Computed values

We ran DFT (r2SCAN) on SrZnOS (space group P63mc) (at a temperature of 300 K) and found that its lattice thermal conductivity (a) is 6.1 W/(m K), its lattice thermal conductivity (b) is 6.1 W/(m K) and its lattice thermal conductivity (c) is 5.2 W/(m K).